DFT results

1. BiPbO2F in P21/m, monoclinic, substitutional indium on the lead site, 1 out of 6: DFT (PBEsol) unit-cell parameter a 6.549 Å, unit-cell parameter b 3.844 Å, cell length c 7.632 Å, mean distance between the dopant and its 4 nearest neighbours 2.217 Å, per-atom volume change ΔV/V0 -0.649 %
2. Mg2Si in Fm-3m: r2SCAN meta-GGA unit-cell parameter a 6.338 Å, theoretical density 2.001 g/cc, mean distance to the closest neighbouring atom 2.744 Å, minimum distance between any two atoms 2.744 Å; vs observed: a = 6.338 Å (cubic), density = 2 g/cm³ (293 K, approximate value)
3. NbTi5HfN7 in Imm2, orthorhombic, substitutional molybdenum on the titanium site (site 5 of 5), dopant: Mo, 10%: r2SCAN meta-GGA unit-cell parameter a 3.040 Å, unit-cell parameter b 4.319 Å, cell length c 21.42 Å, mean distance between the dopant and its 6 nearest neighbours 2.192 Å, per-atom volume change ΔV/V0 0.387 %
4. 1T-TaS2 in P-3m1, Pb substituting for Ta, 25% Pb: r2SCAN+D3(BJ) unit-cell parameter a 3.623 Å, cell length c 5.750 Å, mean distance between the dopant and its 6 nearest neighbours 2.709 Å, per-atom volume change ΔV/V0 12.63 %
5. BaH2SiP4O14 in P-1, triclinic, substitutional nitrogen on the oxygen site (site 5 of 7), dopant: N, 7.14%: HSE06 hybrid DFT unit-cell parameter a 4.663 Å, unit-cell parameter b 6.589 Å, cell length c 9.192 Å, d_avg (doped site to nearest atom) 1.034 Å, per-atom volume change ΔV/V0 0.632 %
6. ZrNi4Ga in F-43m, Pb substituting for Ga, 1 in 4: r2SCAN meta-GGA unit-cell parameter a 6.784 Å, mean distance between the dopant and its 16 nearest neighbours 2.891 Å, per-atom volume change ΔV/V0 2.397 %
7. galena (PbS) in Fm-3m, Cu substituting for Pb, 12.5% Cu: r2SCAN+rVV10 unit-cell parameter a 5.880 Å, mean distance between the dopant and its 6 nearest neighbours 2.801 Å, per-atom volume change ΔV/V0 -3.106 %
8. K2TeBr4I2 in I4/m, tetragonal, substitutional bismuth on the tellurium site, 1 out of 4: r2SCAN meta-GGA unit-cell parameter a 7.673 Å, cell length c 11.46 Å, mean distance between the dopant and its 6 nearest neighbours 2.874 Å, per-atom volume change ΔV/V0 0.470 %
9. Ta4N5 in I4/m, Sb substituting for Ta, 25% Sb: r2SCAN meta-GGA unit-cell parameter a 7.110 Å, cell length c 4.242 Å, mean distance between the dopant and its 6 nearest neighbours 2.163 Å, per-atom volume change ΔV/V0 6.616 %
10. Fe6BSi2 in P31m: r2SCAN meta-GGA unit-cell parameter a 6.158 Å, cell length c 2.930 Å
11. In2Pt3 in P63/mmc, hexagonal, substitutional thallium on the indium site (site 2 of 3), 1 out of 16: r2SCAN meta-GGA unit-cell parameter a 5.613 Å, cell length c 13.87 Å, mean distance between the dopant and its 6 nearest neighbours 2.784 Å, per-atom volume change ΔV/V0 0.351 %
12. Nb4N5 in I4/m, tetragonal, substitutional indium on the niobium site, 1 out of 16: r2SCAN meta-GGA unit-cell parameter a 6.933 Å, cell length c 4.275 Å, mean distance between the dopant and its 6 nearest neighbours 2.217 Å, per-atom volume change ΔV/V0 1.434 %